Computed values

| Formula | Symmetry | System | Method | Result |
|---|---|---|---|---|
| zinc-blende Si$_{0.5}$Sn$_{0.5}$ | - | (111) plane strained biaxially by +0.75% | PET-OMat-S (machine-learned potential) | lowest ω$_{opt}$(Γ) (< 0 if imaginary) 330.7 cm-1 |
| Mg$_4$ZrAg$_5$ | P4/mmm | (110) plane strained biaxially by +0.5% | r²SCAN+rVV10 | density of states N(E) averaged over approximately E$_F$ ± 0.2 eV 0.460 states/eV per atom |